DFT results

Ag2In2SeS3 in C2, +1.5% biaxial strain in the (001) plane, other dimensions held; GLLB-SC; calculated electronic band gap 1.3 eV
Ga2FeAsS3 in Cm, using the Ga2AlAsS3 cell parameters; PBEsol; calculated electronic band gap 0.0 eV
La2NiGa intermetallic in Amm2, using the La2PtGa cell parameters; HSE06; calculated electronic band gap 0.0 eV
K2BaSnI6 in R3, -1.6% uniaxial strain along [11-20]; HSE06; calculated electronic band gap 3.6 eV
hexagonal hafnium diboride; SOGGA; calculated electronic band gap 0.0 eV [experimental value: band gap = 0 eV (a metal, no gap)]
cubic cadmium monosulfide in F-43m; AM05; calculated electronic band gap 1.3 eV [experimental value: band gap = 2.53 eV (zincblende)]
CsAgO2 in C2/c; r2SCANh; calculated electronic band gap 2.4 eV
CoV intermetallic in P4/mmm; HSE06; calculated electronic band gap 0.0 eV